Calculated properties

| crystal | symmetry | theory | computed onset above band gap [eV] | onset of direct absorption at 10 per μm [eV] | direct absorption at 589 nm [per μm] | efficiency of an ideal solar cell 0.5 μm thick by direct absorption [%] |
|---|---|---|---|---|---|---|
| Cs2CoPd2S4 | No. 69 | r2SCAN+rVV10 shifted to the HSE06 gap | 0.25 | 2.59 | 0.00 | 15.6 |
| ScSAt | No. 59 | r2SCAN+rVV10 shifted to the HSE06 gap | 0.35 | 2.93 | 0.00 | 12.1 |